hydroxylated m-HfO2(-111) (2.3 terminal OH/nm², 2.3 bridging OH/nm², 2.3 H2O/nm²), etch step *Hf + *OH + HF(g) + HF(g) → *Hf-F + HF(g) + H2O(g) (HF turning OH into H2O, with a second HF as the proton's relay), surface area of 1.31 nm² per cell by RPBE//r2SCAN+rVV10 (remark: not checked against measurements; the product is barely a minimum) -> reaction energy to the adsorbed products, referenced to the separated reactants, excluding desorption -1.49 eV